According to HSE06, a gallium-for-aluminum substitution adjacent to a lithium-for-aluminum substitution (Ga_Al–Li_Al) in w-AlN (charge -1, spin 1/2, about Cs symmetry, nucleus: N with 4 Al at 1.89 to 1.91 Å, 2.88 Å from the atom with the most spin, mean of 2 alike) has a smallest-magnitude principal value of the ¹⁴N hyperfine tensor of 1.42 MHz, a ¹⁴N A-tensor eigenvalue of intermediate magnitude of 1.46 MHz, a ¹⁴N hyperfine A-tensor eigenvalue with the largest absolute value of 8.76 MHz and a core spin-polarisation contribution to the ¹⁴N Fermi contact term of -2.26 MHz.